{"compound": "Li₂Cu₂(SO₄)₃", "space_group": "C2/c", "method": "r2SCAN+U", "per-atom electron population of the occupied Cu(3d) states": 9.2, "mean energy of the filled copper 3d states measured from the valence band edge [eV]": -3.25, "per-atom electron population of the occupied S(3p) states": 1.2, "mean energy of the filled sulfur 3p states measured from the valence band edge [eV]": -6.46, "per-atom electron population of the occupied O(2p) states": 5.0, "mean energy of the filled oxygen 2p states measured from the valence band edge [eV]": -3.24}
{"compound": "K₂Li₂USe₄", "space_group": "C2/m", "method": "r2SCAN+rVV10", "ΔEf [eV/atom]": -1.5}
{"compound": "K₂AgPu₃O₁₂", "space_group": "C2/m", "method": "DFT-r2SCAN", "shortest Pu–O distance [Å]": 1.77, "shortest Ag–O distance [Å]": 2.39, "shortest K–O distance [Å]": 2.62}
{"compound": "Li₄Y₃SbSe₈", "space_group": "R-3m", "method": "DFT-r2SCAN", "mean Bader atomic volume of lithium [Å^3]": 4.1, "mean Bader atomic volume of yttrium [Å^3]": 15.0, "mean Bader atomic volume of antimony [Å^3]": 21.2, "mean Bader atomic volume of selenium [Å^3]": 36.2}